Calculated properties

Calculations on Hg₂ORb₄ in #12 with DFT-r2SCAN yield a lattice parameter along the a axis of 17.36 angstrom, a b of 4.320 angstrom, a cell length c of 7.255 angstrom, a ρ of 4.634 g cm⁻³, an average nearest-neighbour interatomic distance of 2.801 angstrom and a lattice angle β of the conventional cell of 91.44 degrees.

With DFT-r2SCAN, we obtain for IrPtRhY₃Zn₃ in #143 a lattice parameter along the a axis of 7.155 angstrom and a cell length c of 3.872 angstrom.

Calculations on Ca-site Cd in Ca₂Zn₃ in #127 (1 in 12) with DFT-PBEsol yield a lattice parameter along the a axis of 6.894 angstrom, a cell length c of 4.588 angstrom, a ⟨dNN⟩ (dopant site, 15-fold coordination) of 3.258 angstrom and a volumetric strain based on volume per atom of -3.231 %.

With DFT-r2SCAN, we obtain for Ir-site Ag in CoSb2-type iridium dinitride (1 in 16) a lattice parameter along the a axis of 4.860 angstrom, a b of 4.900 angstrom, a cell length c of 4.887 angstrom, a ⟨dNN⟩ (dopant site, 6-fold coordination) of 2.174 angstrom and a volumetric strain based on volume per atom of 1.058 %.

Calculations on Al₂Ru₃TaTi₄ in #99 with DFT-r2SCAN yield a lattice parameter along the a axis of 3.048 angstrom and a cell length c of 16.45 angstrom.

With DFT-HSE06, we obtain for ordered Ga₀.₂Al₀.₈As₀.₂Sb₀.₈ in #44 a lattice parameter along the a axis of 4.297 angstrom, a b of 21.47 angstrom, a cell length c of 6.058 angstrom, a ρ of 4.394 g cm⁻³, an average nearest-neighbour interatomic distance of 2.589 angstrom and a shortest interatomic contact of 2.475 angstrom.

With DFT-r2SCAN, we obtain for Sc-site Mo (14-fold site) in Ge₃Sc₅ in #69 (1 in 20) a lattice parameter along the a axis of 10.08 angstrom, a b of 10.07 angstrom, a cell length c of 12.51 angstrom, a ⟨dNN⟩ (dopant site, 14-fold coordination) of 3.014 angstrom and a volumetric strain based on volume per atom of -1.805 %.

With DFT-r2SCAN, we obtain for Sb substituting for Si in Mg2SiO4 in Cmc21 (1 in 6) a lattice parameter along the a axis of 2.840 angstrom, a b of 9.520 angstrom, a cell length c of 9.452 angstrom, a ⟨dNN⟩ (dopant site, 6-fold coordination) of 2.089 angstrom and a volumetric strain based on volume per atom of 5.241 %.